We ran PET-OMat-S (machine-learned potential) on HfTaNb2N4 (Pmm2) and found that its bulk modulus is 315 GPa.